Calculated properties

hybrid DFT (HSE06) predicts that TiWGe in P4/nmm (remark: without LO-TO splitting) has a top optical phonon of 436 cm⁻¹. optPBE-vdW gives ordered Mg0.5Cd0.25Zn0.25O in #115 a volume of 13.3 Å³ per atom.